With PBEsol, we obtain for PtAu4In [P-6m2] a density of 17.43 g/cc, an average distance from each atom to its closest neighbor of 2.707 angstrom, a lattice constant a of 4.649 angstrom, a c of 5.587 angstrom and a mean first-shell distance ⟨R⟩ for the Au site of 2.948 angstrom.